With r²SCAN, we obtain for NbSn2S6 [P-3m1] a mean density of states in a window of roughly ±0.4 eV centred on EF of 0.246 states/eV per atom.